Computed values

## orthorhombic AgAl5 intermetallic (space group No. 59), pressure: 1.5 GPa
PBEsol results
unit-cell parameter a: 2.889 Å
cell parameter along the b axis: 14.27 Å
cell parameter along the c axis: 4.710 Å
mass per unit volume: 4.152 g/cm^3
average nearest-neighbor distance: 2.754 Å
avg. NN distance at the Ag site (12 neighbors): 2.840 Å